First-principles data

* Au2ZnAt4 (I-42m), (101) surface, 17.1 Å film: HSEsol calculated band gap 1.49 eV
* Cs8Rb2KNaAs4 (Imm2): LDA calculated band gap 0.00 eV
* MnPbTeO6 (P312): WC (remark: not the ground state) calculated band gap 0.97 eV
* Rh2InSn (I4/mmm), (100) surface, d_slab = 4.4 Å: HSE06 calculated band gap 0.00 eV
* GeAsSe (C2/m), sheet, 2 layers: rVV10 calculated band gap 0.24 eV
* InCrO3 (Pnma), (001) surface, 10.3 Å film: HSE06 (remark: not the ground state) calculated band gap 2.40 eV
* Cd4HgO5 (I4/m): HSE06 calculated band gap 0.00 eV
* TiNbNi2Zn2 (P-3m1): HSE06 calculated band gap 0.00 eV
* Ba2Sr6Au (Fm-3m), (111) surface, d_slab = 14.1 Å: PBEsol calculated band gap 0.00 eV
* In2Al6AsPSb6 (Cm): r²SCAN calculated band gap 0.51 eV
* Y2Sc3GaN6 (C2/m), (100) surface, 20.6 Å film: PBEsol calculated band gap 0.22 eV
* CuGa2Te4 (I-42m), (101) surface, d_slab = 15.5 Å: HSE06 calculated band gap 0.00 eV